Cs2MoBr6 (space group Fm-3m) by OFR2 → density of states N(E) averaged over approximately EF ± 0.4 eV 0.432 states/eV per atom, spin polarization near EF 99.94 %, maximum local spin moment 1.721 μB